First-principles data

crystal; symmetry; system; theory; remark; surface energy [J/m²]
orthorhombic InBr2 (001) surface; Pnna; 10.3 Å film; MS1; doubtful: it includes the strain energy of another functional's geometry; 0.03